Simulation summary

Formula & Case & Method & Remark & Average energy of the Sb p-derived valence-band level, referenced to the valence band maximum [eV] & Bottom of the Sb p level in the valence band (above the valence band edge) [eV] & top of the Sb-p-derived valence-band states above the valence band maximum [eV] & Occupation of the Sb p level in the valence band [%] & Share on Sb of the Sb p level in the valence band [%] \\
\hline
CdTe:Sb (F-43m, N_Sb = 9.0×10²⁰ cm⁻³, 6.25% of Te sites) & periodic array of neutral dopants, at the undoped r2SCAN+rVV10 lattice, no spin-orbit coupling & TASK on r2SCAN geometries & not checked against measurements & -0.43 & -0.60 & -0.18 & 98 & 32 \\